formula & space group & case & method & remark & activation energy for net-transport (non-tracer) diffusion of whole formula units along the c axis at 300 °C [eV] & log10 D$_c$ of whole formula units (D$_c$ in cm²/s, net transport along c, not tracer) at 100 °C & log10 D$_c$ of whole formula units (D$_c$ in cm²/s, net transport along c, not tracer) at 300 °C & log10 D$_c$ of whole formula units (D$_c$ in cm²/s, net transport along c, not tracer) at 400 °C & pre-exponential factor of the net-transport (non-tracer) diffusion coefficient of whole formula units along the c axis [cm²/s] & pressure-derived activation volume V$_a$ of the formula-unit mass-transport diffusivity (non-tracer), along [001] [atomic volumes] \\
\hline
Al3Hf & I4/mmm & stoichiometric crystal, D022 structure & r²SCAN + transition-state theory with r²SCAN vibrations & this method missed its lab check on diffusion in compounds; a lower path may exist & 4.58 & -61.8 & -40.2 & -34.2 & 1 & 0.85 \\